First-principles data

According to r²SCAN+U+rVV10, Tl2CrSnBr6 (P-1) has an abs(m$_{spin}$) on Cr (SOC) of 3.56 μB.
At the DFT (r2SCAN) level, BaGeIrO$_{6}$ (#149) shows an abs(m$_{spin}$) on Ir (SOC) of 1.00 μB and an abs(m$_{spin}$) on O (SOC) of 0.16 μB.